Simulation summary

Compound & Symmetry & Theory & Result \\
\hline
Co1 Mn2 Rh9 & P4/mmm & r2SCAN with spin–orbit coupling & m_L(Mn) with spins along the c direction 0.022 μ_B; orbital magnetic moment of manganese with spins along the a axis 0.025 μ_B \\
Be1 Cr1 La3 S7 & P63 & r2SCAN with spin–orbit coupling & m_L(Cr) with spins along the c direction -0.013 μ_B; orbital magnetic moment of chromium with spins along the a axis -0.014 μ_B \\
Co5 Cr2 Mn1 & I4/mmm & r2SCAN with spin–orbit coupling & m_L(Cr) with spins along the c direction -0.011 μ_B; m_L(Mn) with spins along the c direction 0.010 μ_B; orbital magnetic moment of chromium with spins along the a axis -0.002 μ_B; orbital magnetic moment of manganese with spins along the a axis 0.018 μ_B \\
Cu1 Fe1 V1 & Cmcm & r2SCAN with spin–orbit coupling & μ_orb of Fe (spins ∥ b) 0.044 μ_B; orbital magnetic moment of iron with spins along the a axis 0.045 μ_B \\
NiRhAu2 & P4mm & r2SCAN with spin–orbit coupling & m_L(Rh) with spins along the c direction 0.069 μ_B; orbital magnetic moment of rhodium with spins along the a axis 0.063 μ_B \\
ScZrCo2 & P4/mmm & r2SCAN with spin–orbit coupling & m_L(Sc) with spins along the c direction -0.010 μ_B; m_L(Zr) with spins along the c direction -0.011 μ_B; orbital magnetic moment of scandium with spins along the a axis -0.010 μ_B; orbital magnetic moment of zirconium with spins along the a axis -0.013 μ_B \\
rhombohedral chromium(III) selenide & R-3 & r2SCAN with spin–orbit coupling & m_L(Se) with spins along the c direction 0.009 μ_B; orbital magnetic moment of selenium with spins along the a axis 0.010 μ_B \\
Cl5 Mn1 Pb1 Rb1 & C2/c & r2SCAN with spin–orbit coupling & orbital contribution to the Mn magnetic moment with spins oriented along [1 0 0.13] 0.005 μ_B; μ_orb of Mn (spins ∥ b) 0.005 μ_B \\
CrCo2ZnC & P4/mmm & r2SCAN with spin–orbit coupling & m_L(Cr) with spins along the c direction -0.005 μ_B; m_L(Zn) with spins along the c direction -0.002 μ_B; orbital magnetic moment of chromium with spins along the a axis 0.010 μ_B \\
ScFe3Ge2 & P6/mmm & r2SCAN with spin–orbit coupling & m_L(Fe) with spins along the c direction 0.051 μ_B; orbital magnetic moment of iron with spins along the a axis 0.054 μ_B \\
Fe1 La1 O4 Ra1 & I4mm & r2SCAN with spin–orbit coupling & orbital magnetic moment of iron with spins along [1 −1 0] 0.020 μ_B; orbital magnetic moment of iron with spins along [110] 0.020 μ_B \\
Br6 Mg1 Tl1 V1 & C2 & r2SCAN with spin–orbit coupling & orbital contribution to the V magnetic moment with spins oriented along [0.07 0 1] -0.026 μ_B \\
EuZnAsF & P4/nmm & r2SCAN with spin–orbit coupling & m_L(Eu) with spins along the c direction -0.050 μ_B; orbital magnetic moment of europium with spins along [110] -0.046 μ_B \\
MnPtCu4 & C2/m & r2SCAN with spin–orbit coupling & μ_orb of Mn (spins ∥ b) 0.018 μ_B; orbital contribution to the Mn magnetic moment with spins oriented along [1 0 0.30] 0.022 μ_B \\
Al2 Co1 Mn1 & I4/mmm & r2SCAN with spin–orbit coupling & m_L(Mn) with spins along the c direction 0.024 μ_B; orbital magnetic moment of manganese with spins along the a axis 0.018 μ_B \\
CoRh6Pd & C2/m & r2SCAN with spin–orbit coupling & orbital contribution to the Co magnetic moment with spins oriented along [0.38 0 1] 0.091 μ_B; orbital contribution to the Co magnetic moment with spins oriented along [1 0 0.03] 0.088 μ_B \\
Fe1 In5 Ti1 & P4/mmm & r2SCAN with spin–orbit coupling & m_L(Ti) with spins along the c direction -0.015 μ_B; orbital magnetic moment of titanium with spins along the a axis -0.017 μ_B \\
Mn1 Ni2 Pt1 & P4/mmm & r2SCAN with spin–orbit coupling & m_L(Mn) with spins along the c direction 0.026 μ_B; m_L(Pt) with spins along the c direction 0.030 μ_B; orbital magnetic moment of manganese with spins along the a axis 0.016 μ_B; orbital magnetic moment of nickel with spins along the a axis 0.023 μ_B; orbital magnetic moment of platinum with spins along the a axis 0.068 μ_B \\
Ag2 Co1 Cr2 S6 & C2/m & r2SCAN with spin–orbit coupling & orbital magnetic moment of chromium with spins along [3 0 −4] -0.023 μ_B; μ_orb of Cr (spins ∥ b) -0.019 μ_B \\
CrPd14As & Amm2 & r2SCAN with spin–orbit coupling & μ_orb of Cr (spins ∥ b) 0.049 μ_B; μ_orb of As (spins ∥ b) 0.002 μ_B; m_L(Cr) with spins along the c direction 0.022 μ_B; m_L(As) with spins along the c direction 0.002 μ_B \\
Fe2 Ga9 Sr1 & P6/mmm & r2SCAN with spin–orbit coupling & m_L(Fe) with spins along the c direction 0.029 μ_B; orbital magnetic moment of iron with spins along the a axis 0.040 μ_B \\
LaFeGaAl2 & P4/mmm & r2SCAN with spin–orbit coupling & μ_orb of Fe (spins ∥ b) 0.036 μ_B; orbital magnetic moment of iron with spins along the a axis 0.034 μ_B \\
Mn4 Mo1 W1 & F-43m & r2SCAN with spin–orbit coupling & orbital magnetic moment of manganese with spins along the a axis 0.021 μ_B; μ_orb of Mn (spins ∥ b) 0.013 μ_B \\
Ag2Cr2TiS6 & P-31m & r2SCAN with spin–orbit coupling & m_L(Cr) with spins along the c direction -0.018 μ_B; orbital magnetic moment of chromium with spins along [1 −1 0] -0.019 μ_B \\
TiNi5Pt6 & Cmmm & r2SCAN with spin–orbit coupling & orbital magnetic moment of titanium with spins along the a axis -0.013 μ_B; m_L(Ti) with spins along the c direction -0.018 μ_B \\
Al1 Co2 Ir2 V2 Zn1 & P-4m2 & r2SCAN with spin–orbit coupling & m_L(Co) with spins along the c direction 0.034 μ_B; m_L(Ir) with spins along the c direction 0.018 μ_B; orbital magnetic moment of cobalt with spins along the a axis 0.030 μ_B \\
FeAsO4 (ferric arsenate) & P6422 & r2SCAN with spin–orbit coupling & m_L(Fe) with spins along the c direction 0.013 μ_B; orbital magnetic moment of iron with spins along the a axis 0.013 μ_B \\
Al1 Fe6 V1 & P4/mmm & r2SCAN with spin–orbit coupling & m_L(Al) with spins along the c direction -0.002 μ_B; orbital magnetic moment of aluminum with spins along the a axis -0.002 μ_B \\
Fe1 Ga4 Rh3 & P4/mmm & r2SCAN with spin–orbit coupling & m_L(Fe) with spins along the c direction 0.063 μ_B; orbital magnetic moment of iron with spins along the a axis 0.055 μ_B \\
Fe2 Mo1 O9 Sr3 & P-3m1 & r2SCAN with spin–orbit coupling & m_L(Fe) with spins along the c direction 0.017 μ_B; orbital magnetic moment of iron with spins along the a axis 0.017 μ_B \\
Co1 Lu1 Si1 & Pnma & r2SCAN with spin–orbit coupling & orbital magnetic moment of cobalt with spins along the a axis 0.050 μ_B \\
Mn1 Pt1 Ru1 Zn1 & F-43m & r2SCAN with spin–orbit coupling & orbital magnetic moment of manganese with spins along [1 −1 1] 0.034 μ_B; orbital magnetic moment of ruthenium with spins along [1 −1 1] -0.048 μ_B; orbital magnetic moment of platinum with spins along [1 −1 1] 0.017 μ_B; orbital magnetic moment of manganese with spins along [110] 0.037 μ_B; orbital magnetic moment of platinum with spins along [110] 0.020 μ_B \\